DFT results

orthorhombic Cs3Cl2Br (Immm, No. 71) by WC -> energy of formation -2.19 eV/atom
4H-SiC (P63mc, No. 186), +1.6% biaxial (11-20) strain at constant perpendicular cell length by PBEsol -> mean electron mass 0.35 m_e; vs expt.: unstrained SiC (4H, P63mc): electron mass = 0.36 m_e (300 K)